First-principles data

* GeSi2O6 (space group C2, #5), Vac_Ge⁰, 36-atom cell: DFT (r2SCAN) total magnetic moment per cell 4 μ_B
* MgZnO2 (space group R-3m), Au substituting for Zn, 1 in 7: DFT-PBEsol total magnetic moment per cell 0.999 μ_B, max. atomic spin moment ms 0.484 μ_B
* Ba2ZrTiO6 (space group P4mm, #99), H_i⁰, 30-atom cell: DFT-PBE (remark: doubtful) total magnetic moment per cell 0.259 μ_B, max. atomic spin moment ms 0.101 μ_B
* B3N2P (space group R32, #155), C_N (site 2 of 2), 1 in 12: PBE+D3 (remark: doubtful: the moment doesn't fit the electron count, so bands are partly filled on this k-mesh) total magnetic moment per cell 0.556 μ_B, max. atomic spin moment ms 0.224 μ_B
* KTaO3 (space group Pm-3m, #221), Vac_O⁰, 40-atom cell: DFT-PBE (remark: doubtful) total magnetic moment per cell 0.367 μ_B, max. atomic spin moment ms 0.016 μ_B
* CsCNS (space group Pnma, #62), Sb_S, 25% Sb: DFT-PBE total magnetic moment per cell 1 μ_B, max. atomic spin moment ms 0.107 μ_B
* Sr6AlGaN6 (space group P-6, #174), Si_N (next to 1 Ga), 1 in 12: DFT-PBE total magnetic moment per cell 1 μ_B, max. atomic spin moment ms 0.183 μ_B
* ilmenite-type MnSnO3, Nb_Sn, 1 in 8: DFT (r2SCAN) (remark: doubtful) total magnetic moment per cell 0.926 μ_B
* Zn2HfO4 (space group Fd-3m), neutral Zn vacancy, 28-atom cell: DFT-PBE total magnetic moment per cell 1.998 μ_B, max. atomic spin moment ms 0.147 μ_B
* VCl3, Mg_V in a sheet, 25% Mg: DFT-PBE total magnetic moment per cell 5 μ_B, max. atomic spin moment ms 1.695 μ_B
* Mg2Zn3O5 (space group R3m, #160), N_O (site 4 of 5), 20% N: PW91 (remark: doubtful) total magnetic moment per cell 0.000 μ_B, max. atomic spin moment ms 0.000 μ_B
* MgCdZn4O6 (space group P1), neutral F interstitial, 24-atom cell: RPBE (remark: doubtful: the moment doesn't fit the electron count, so bands are partly filled on this k-mesh) total magnetic moment per cell 0.682 μ_B, max. atomic spin moment ms 0.095 μ_B
* Ga3PO7 (space group R3m), N substituting for O (1-fold site), 1 in 21: DFT-PBE total magnetic moment per cell 1 μ_B, max. atomic spin moment ms 0.555 μ_B
* elpasolite (K2NaAlF6), Pb_Na, 1 in 4: DFT (LDA) (remark: doubtful: the moment doesn't fit the electron count, so bands are partly filled on this k-mesh) total magnetic moment per cell 0.864 μ_B, max. atomic spin moment ms 0.295 μ_B
* SnGeO4 (space group P2/c, #13), Vac_Ge⁰, 24-atom cell: r2SCAN+D3(BJ)-ATM total magnetic moment per cell 4 μ_B, max. atomic spin moment ms 0.764 μ_B
* rock-salt KCl (space group Fm-3m), Se substituting for Cl, 1 in 16: DFT (r2SCAN) total magnetic moment per cell 1 μ_B, max. atomic spin moment ms 0.504 μ_B
* TaNb2BiO10 (space group Amm2), Hf substituting for Nb (site 1 of 2), 1 in 4: revTPSS total magnetic moment per cell 1 μ_B, max. atomic spin moment ms 0.175 μ_B
* ScAl2N3 (space group Immm, #71), Vac_Al⁰, 30-atom cell: LAK (remark: doubtful: the moment doesn't fit the electron count, so bands are partly filled on this k-mesh) total magnetic moment per cell 1.875 μ_B, max. atomic spin moment ms 0.404 μ_B
* willemite-II Si3N4 (space group I-43d), neutral N vacancy, 28-atom cell: PBE+D4 total magnetic moment per cell 0.999 μ_B, max. atomic spin moment ms 0.093 μ_B
* GeSi3O8 (space group C2, #5), Ga_Si (site 1 of 2), 1 in 12: r2SCAN+D3(BJ) total magnetic moment per cell 1 μ_B, max. atomic spin moment ms 0.164 μ_B
* TiPI (space group P3m1, #156), Si_P, 1 in 9: PBE+D3(BJ) (remark: doubtful) total magnetic moment per cell 0.497 μ_B, max. atomic spin moment ms 0.047 μ_B
* NaNO2 (space group Imm2, #44), Vac_O⁰, 32-atom cell: DFT (r2SCAN) total magnetic moment per cell 2 μ_B
* HfSnS3Se (space group P3m1, #156), As_S (site 2 of 3), 1 in 12: PBE+D3(BJ) (remark: doubtful) total magnetic moment per cell 0.218 μ_B, max. atomic spin moment ms 0.030 μ_B
* wurtzite AlAs (space group P6_3mc, #186), Ge_Al, 1 in 24: DFT (r2SCAN) (remark: doubtful) total magnetic moment per cell 0.500 μ_B, max. atomic spin moment ms 0.065 μ_B